Sc3Ga(311) surface (space group Pm-3m), 7.8 Å thin film / PBEsol / surface formation energy 1.48 J/m^2
Gd2CoAl4Ge2(001) surface (space group I4/mmm), 9.7 Å thin film / HSE06 (remark: doubtful: it includes the strain energy of another functional's geometry) / surface formation energy 0.95 J/m^2
Au3Ag2Zn2(001) surface (space group C2/m), 18.9 Å thin film / r²SCAN+D3(BJ)-ATM+SOC (remark: doubtful: it includes the strain energy of another functional's geometry) / surface formation energy 1.44 J/m^2
Au5Ag2(001) surface (space group C2/c), 3.7 Å thin film / EAM (force field) / surface formation energy 1.24 J/m^2
HfAu5(100) surface (space group C2/m), 17.6 Å thin film / HSE12s (remark: doubtful: it includes the strain energy of another functional's geometry) / surface formation energy 1.10 J/m^2
In3P2As (space group Cc), (010) surface, 18.9 Å film / r²SCAN / surface formation energy 0.65 J/m^2
V3Cr4 (space group R3m), (11-20) surface, 6.1 Å film / SevenNet-l3i5 (machine-learned potential) / surface formation energy 3.10 J/m^2
CdHg2Zn2Te5 (space group R3m), (010) surface, 4.5 Å film / r²SCAN / surface formation energy 0.17 J/m^2
IrPdSi2 (space group P21/m), (010) surface, 8.8 Å film / HSE06 (remark: doubtful: it includes the strain energy of another functional's geometry) / surface formation energy 2.06 J/m^2
V2Ni13(010) surface (space group P-1), 11.4 Å thin film / MEAM (force field) / surface formation energy 2.31 J/m^2
HfTa4C5(001) surface (space group I4/m), 8.9 Å thin film / r²SCAN+SOC (remark: doubtful: it includes the strain energy of another functional's geometry) / surface formation energy 1.65 J/m^2
HfPdCuGa (space group F-43m), (110) surface, 6.6 Å film / PBEsol / surface formation energy 1.76 J/m^2
VSiSb (space group P4/nmm), (100) surface, 8.8 Å film / HSE06 (remark: doubtful: it includes the strain energy of another functional's geometry) / surface formation energy 1.46 J/m^2
CaWO4(100) surface (space group I41/amd), 7.4 Å thin film / r²SCAN+rVV10 / surface formation energy 0.54 J/m^2
marcasite-type OsTe2(010) surface, 9.6 Å thin film / HSEsol (remark: doubtful: it includes the strain energy of another functional's geometry) / surface formation energy 1.41 J/m^2
AgCu7(110) surface (space group P4/mmm), 3.7 Å thin film / HSE06 (remark: doubtful: it includes the strain energy of another functional's geometry) / surface formation energy 1.28 J/m^2